| Crystal | Case | Theory | Remark | Barrier for the same area of wall without the defect [eV] |
|---|---|---|---|---|
| wurtzite AlN with Zn replacing Al at the 180° domain wall on (10-10) | the zigzag inversion boundary IDB*, charge -1, one defect per 185 Å² of wall, wall moving held flat | HSE06 on r2SCAN+rVV10 geometries | not checked against measurements | 5.947 |